At the r2SCAN+rVV10 level, AgTeSe (No. 1) shows a mh* (DOS) of 1.5 mₑ, an effective density of states at the valence band edge at room temperature of 4.6e+19 per cm³ and an energy offset between the first and second valence bands of 0.40 eV.
At the r2SCAN+rVV10 level, Tc₂LiBr₈ (No. 1) shows a mh* (DOS) of 11 mₑ, an effective density of states at the valence band edge at room temperature of 8.9e+20 per cm³ and a VB1–VB2 splitting in the spin channel of the VBM of 0.66 eV.
According to r2SCAN+rVV10, MoMgTeO₆ (No. 18) has a mh* (DOS) of 11 mₑ, an effective density of states at the valence band edge at room temperature of 9.6e+20 per cm³ and an energy offset between the first and second valence bands of 0.00 eV.
According to r2SCAN+U+rVV10, MnCo₅MgO₁₂ (No. 1) has a mh* (DOS) of 7.8 mₑ, an effective density of states at the valence band edge at room temperature of 5.4e+20 per cm³ and a VB1–VB2 splitting in the spin channel of the VBM of 0.01 eV.
According to r2SCAN+U+rVV10, CoAuF6 (P-1) has a mh* (DOS) of 9.8 mₑ, an effective density of states at the valence band edge at room temperature of 7.8e+20 per cm³ and a VB1–VB2 splitting in the spin channel of the VBM of 0.28 eV.
At the r2SCAN+rVV10 level, Tl₂CsF₃ (No. 26) shows a mh* (DOS) of 2.7 mₑ, an effective density of states at the valence band edge at room temperature of 1.1e+20 per cm³ and an energy offset between the first and second valence bands of 0.73 eV.
At the r2SCAN+rVV10 level, C8H10KNO6S (P-1) shows a mh* (DOS) of 14 mₑ, an effective density of states at the valence band edge at room temperature of 1.3e+21 per cm³ and an energy offset between the first and second valence bands of 0.01 eV.
At the r2SCAN+rVV10 level, LaAt₃ (No. 63) shows a mh* (DOS) of 0.83 mₑ, an effective density of states at the valence band edge at room temperature of 1.9e+19 per cm³ and an energy offset between the first and second valence bands of 0.41 eV.
According to r2SCAN+rVV10, LaI2Br (Cmcm) has a mh* (DOS) of 1.4 mₑ, an effective density of states at the valence band edge at room temperature of 4.3e+19 per cm³ and an energy offset between the first and second valence bands of 0.21 eV.
At the r2SCAN+rVV10 level, CaIBr (P21/m) shows a mh* (DOS) of 1.6 mₑ, an effective density of states at the valence band edge at room temperature of 4.9e+19 per cm³ and an energy offset between the first and second valence bands of 0.07 eV.
At the r2SCAN+rVV10 level, AsPO₄ (No. 11) shows a mh* (DOS) of 2.0 mₑ, an effective density of states at the valence band edge at room temperature of 7.3e+19 per cm³ and an energy offset between the first and second valence bands of 0.00 eV.
At the r2SCAN+rVV10 level, Sm(NH2SO3)3·H2O (P-1) shows a mh* (DOS) of 17 mₑ, an effective density of states at the valence band edge at room temperature of 1.8e+21 per cm³ and an energy offset between the first and second valence bands of 0.00 eV.